DFT (r2SCAN) run on Mn4Pt15Al (P4/mmm) finished: N(EF) = 0.74 per eV per atom
DFT (r2SCAN) run on LaCuMnSe3 (P2_1/m) finished: stiffness matrix element C44 = 28.7 GPa, stiffness matrix element C55 = 28.8 GPa, stiffness matrix element C66 = 33.5 GPa, stiffness matrix element C15 = -9.9 GPa, stiffness matrix element C25 = -3.6 GPa, stiffness matrix element C35 = -6.8 GPa